With r2SCAN meta-GGA, we obtain for the (010) surface of Y2MnS4 (Cmc21) (ending in S over S and Y) a vertical relaxation of surface sulfur (negative towards the centre of the slab) of -0.14 Å.

Calculations on a lithium-for-magnesium substitution (Li_Mg) in ordered Mg0.25Cd0.75Te (I-42m) (in the growth that favours it most) with r²SCAN+rVV10 with HSE06 band edges yield a formation energy at the VBM for charge state +1 of 1.09 eV, a formation energy at the VBM for charge state 0 of 1.12 eV and a formation energy at the VBM for charge state -1 of 1.22 eV.

With r2SCAN meta-GGA, we obtain for the (111) surface of LuCu5 (F-43m) (ending in Cu over Cu and Lu and, on the other side, ending in 3 Cu over Lu) an averaged surface energy E_surf of 1.57 J m-2 and a mean direction-averaged surface stress (tensile positive) of 0.4 N/m.

With r2SCAN meta-GGA, we obtain for the (101) surface of YCu2 (Imma) (ending in 2 Cu over Y) a vertical relaxation of surface copper (negative towards the centre of the slab) of -0.09 Å.